Calculated properties

With DFT-r2SCAN, we obtain for ordered Hg0.25Zn0.75S (P-43m, cubic) a strongest Raman line of 318 cm-1, a strongest Raman line percent of area of 65, a strongest Raman line efficiency of 450 ×10⁻⁹ per cm per sr, a total Raman efficiency of 690 ×10⁻⁹ per cm per sr and a mean electronic permittivity of 6.12.